Computed values

With HSE06, we obtain for HgIn4Sb4Te (space group Cm) a calculated band gap of 0.15 eV. Calculations on an Y₆CSe₃S₂(010) slab (space group C2/m) (film 17.4 angstroms in thickness) with PBEsol yield a N(E) within ~0.2 eV of EF of 0.486 states/eV per atom. Calculations on Cu₂ScAlS₂Se₂ (space group C2) with r2SCAN yield a volume of 21.1 A^3/atom. Calculations on InAl₆Sb₇ (space group R3m) with WC yield a calculated largest energy gap near the Fermi level of 0.774 eV and a calculated highest occupied to lowest unoccupied eigenvalue gap of 0.774 eV. Calculations on Hg substituting for Cd in Fr2CdSe2 (space group Ibam) (1 in 6) with r2SCAN yield an a-axis lattice constant of 7.734 Å, a b-axis length of 14.87 Å, a unit-cell parameter c of 7.097 Å, an average bond length at the dopant site (4 nearest neighbors) of 2.733 Å and a lattice volume change on a per-atom basis of 0.265 %. With PBEsol, we obtain for Y8SiSe3S4 (space group R-3m) a N(E) within ~0.4 eV of EF of 0.364 states/eV per atom. Calculations on MgLaNi₂Si₂ (space group P3̄m1) with SevenNet-l3i5 (machine-learned potential) (remark: without LO-TO splitting) yield a highest-frequency Γ mode without LO–TO splitting of 345 1/cm. With r2SCAN, we obtain for ScInGaN₃ (space group P3̄m1) an a-axis lattice constant of 3.171 Å and a unit-cell parameter c of 15.33 Å.